Q: What does PBEsol with a finer k-mesh on r2SCAN+rVV10 geometries give for a short-circuited SrNbO3/KNbO3/SrNbO3 (001) capacitor with a tetragonal P4mm film and NbO2-terminated electrodes (17 cation planes thick, ending in KO, cubic perovskite SrNbO3 strained to fit the film, started as one domain, polarity named as it started) (remark: the same calculation in HSE06 missed its lab check; the film split into two opposed domains, so its polarization and field are only means; sensitive to the k-mesh; carriers spilled into the film in r2SCAN+rVV10, so barriers and fields reflect a pinned band edge, not the interface; rough, as the potential in the film isn't linear)?
A: The n-type Schottky barrier with polarisation pointing away from the interface is -0.40 eV, the electron barrier Φe at the interface with positive bound polarization charge is -0.44 eV, the Schottky barrier for holes ΦBp (P away from the contact) is 1.91 eV and the depth of the valence-band maximum below the electrode Fermi level (P toward the interface) is 1.96 eV.

Q: What does PBEsol on r2SCAN+rVV10 geometries give for a shorted capacitor of wurtzite Al0.67Sc0.33N (0001) on Pt(111) and under W-ended WN(0001) (8 cation planes thick, ordered alloy with zigzag chains of the rarer cation, fcc Pt and NiAs-type WN strained to fit the film, abrupt single-domain model, polarized away from the top interface) (remark: the same calculation in HSE06 missed its lab check)?
A: The n-type Schottky barrier with polarisation pointing away from the interface is 0.55 eV, the electron barrier Φe at the interface with positive bound polarization charge is 1.92 eV, the Schottky barrier for holes ΦBp (P away from the contact) is 2.38 eV and the depth of the valence-band maximum below the electrode Fermi level (P toward the interface) is 1.01 eV.

Q: What does r2SCAN+rVV10 give for a shorted capacitor of tetragonal (P42/nmc) Hf0.5Zr0.5O2 (100) between RuAl(110) electrodes (8 cation planes thick, ordered alloy, clamped to the polar phase's lattice, pseudocubic indices, fourfold axis in the plane along the polar phase's long axis, CsCl-type RuAl strained to fit the film, abrupt single-domain model) (remark: the same calculation in HSE06 missed its lab check)?
A: The electron barrier height averaged over both interfaces is 1.30 eV and the hole Schottky barrier φp (top and bottom interface average) is 3.55 eV.

Q: What does TASK on r2SCAN+rVV10 geometries give for a short-circuited TiN(111)/Al0.67Sc0.33N(0001)/TiN(111) capacitor with a wurtzite film and Ti-terminated electrodes (8 cation planes thick, ordered alloy with zigzag chains of the rarer cation, rock-salt TiN strained to fit the film, abrupt single-domain model, with Nb in place of the metal of the electrode's first plane at its top interface, polarized toward the top interface) (remark: the same calculation in HSE06 missed its lab check; the electrode is strained by up to 5.6%)?
A: The n-type Schottky barrier with polarisation pointing away from the interface is 0.93 eV, the electron barrier Φe at the interface with positive bound polarization charge is 1.98 eV, the Schottky barrier for holes ΦBp (P away from the contact) is 3.09 eV and the depth of the valence-band maximum below the electrode Fermi level (P toward the interface) is 2.04 eV.

Q: What does PBEsol on r2SCAN+rVV10 geometries give for an MFM capacitor at 0 V (ferroelectric: Pca21 Hf0.5Zr0.5O2 (111), both electrodes: Rh (111)) (6 cation planes thick, ordered alloy, fcc Rh strained to fit the film, abrupt single-domain model, polarization counted from cubic fluorite, with 1 O added for each outermost cation at its top interface, polarized away from the top interface) (remark: the same calculation in HSE06 missed its lab check)?
A: The n-type Schottky barrier with polarisation pointing away from the interface is 2.41 eV, the electron barrier Φe at the interface with positive bound polarization charge is 1.89 eV, the Schottky barrier for holes ΦBp (P away from the contact) is 1.54 eV and the depth of the valence-band maximum below the electrode Fermi level (P toward the interface) is 2.07 eV.

Task: estimate the spin-polarized r2SCAN+rVV10 on geometries relaxed without spin result for a polar Pca2_1 Hf0.5Zr0.5O2(001) slab between the (110) faces of two molybdenum electrodes shorted together (8 cation planes thick, ordered alloy, bcc Mo strained to fit the film, abrupt single-domain model, polarization counted from cubic fluorite, with V in place of all the outermost cations and 1/2 O added for each outermost cation at its top interface, polarized toward the top interface) (remark: the same calculation in HSE06 missed its lab check; sensitive to spin).
Answer: n-type Schottky barrier with polarisation pointing away from the interface 1.69 eV, electron barrier Φe at the interface with positive bound polarization charge 2.74 eV, Schottky barrier for holes ΦBp (P away from the contact) 2.93 eV and depth of the valence-band maximum below the electrode Fermi level (P toward the interface) 1.89 eV

Q: What does RPBE on r2SCAN+rVV10 geometries give for a polar Pca2_1 Hf0.5Zr0.5O2(001) slab between the (110) faces of two tungsten electrodes shorted together (8 cation planes thick, ordered alloy, bcc W strained to fit the film, abrupt single-domain model, polarization counted from cubic fluorite, with Sr in place of all the outermost cations and 1 O removed for each outermost cation at its top interface, polarized toward the top interface) (remark: the same calculation in HSE06 missed its lab check; the film became distorted at an interface)?
A: The n-type Schottky barrier with polarisation pointing away from the interface is 1.68 eV, the electron barrier Φe at the interface with positive bound polarization charge is 2.40 eV, the Schottky barrier for holes ΦBp (P away from the contact) is 2.51 eV and the depth of the valence-band maximum below the electrode Fermi level (P toward the interface) is 1.79 eV.

Task: estimate the TASK on r2SCAN+rVV10 geometries result for a shorted capacitor of polar (Pca21) Hf0.5Zr0.5O2 (111) between Pt(111) electrodes (6 cation planes thick, ordered alloy, fcc Pt strained to fit the film, abrupt single-domain model, polarization counted from cubic fluorite, with 1/2 O added and 1/2 H added for each outermost cation at its top interface, polarized toward the top interface) (remark: the same calculation in HSE06 missed its lab check; an electrode reconstructed).
Answer: n-type Schottky barrier with polarisation pointing away from the interface 2.99 eV, electron barrier Φe at the interface with positive bound polarization charge 3.26 eV, Schottky barrier for holes ΦBp (P away from the contact) 2.32 eV and depth of the valence-band maximum below the electrode Fermi level (P toward the interface) 2.05 eV